{"formula": "zinc telluride (ZnTe)", "case": "Ge_Te defect", "xc": "r²SCAN+rVV10", "distance from the Ge atom to its nearest neighbour, Zn (charge +1) [Å]": 2.40, "displacement of the Ge atom from the lattice site (charge +1) [Å]": 0.46, "distance from the Ge atom to its nearest neighbour, Zn (charge -1) [Å]": 2.37, "displacement of the Ge atom from the lattice site (charge -1) [Å]": 0.09}